First-principles data

Calculations on MnFe [No. 164] with PET-OMat-S (machine-learned potential) yield an energy of mixing from Fe and Mn in the P6/mmm structure of -22.70 meV/atom.